Calculated properties

Calculations on Be-doped InSb (F-43m, 2.3×10²⁰ cm⁻³, 1.56% of In sites substituted) (periodic dopant array, charge state q = 0, cell fixed to the undoped r2SCAN+rVV10 lattice, no SOC) with r²SCAN (remark: not checked against measurements) yield a valence band maximum relative to the Fermi level in the undoped crystal with the same hole density and a uniform neutralising background of 0.127 eV. With LAK on r2SCAN geometries, we obtain for AlAs:C (F-43m, [C] = 1.4×10²¹ cm⁻³, 6.25% of the As sublattice) (neutral dopants in a periodic supercell, undoped r2SCAN lattice parameters, without SOC) (remark: not checked against measurements) a valence band maximum relative to the Fermi level in the undoped crystal with the same hole density and a uniform neutralising background of 0.230 eV. With LAK on r2SCAN geometries, we obtain for Si3Ge (P-4m2) with In on 0.521% of the Si sites (1.9×10²⁰ cm⁻³) (ordered alloy, periodic array of neutral dopants, site beside 2 Si and 2 Ge, at the undoped r2SCAN lattice, site symmetry mm2, no spin-orbit coupling) (remark: not checked against measurements; another form is close in energy, and other methods may prefer it) an E_VBM − EF (pristine host, rigid bands, equal hole concentration) of 0.120 eV and a Fermi-level density of states N(EF) for the same number of holes in rigid host bands of 2.6e+21 per eV per cm³. Calculations on the P-4m2 phase of InAlP2 in which zinc substitutes for 12.5% of the aluminum atoms (1.4×10²¹ dopants per cm³) (ordered alloy, periodic dopants in charge state q = 0, undoped lattice parameters from r2SCAN, w/o SOC) with HSE06 on r2SCAN geometries (remark: not checked against measurements) yield a valence band maximum relative to the Fermi level in the undoped crystal with the same hole density and a uniform neutralising background of 0.317 eV.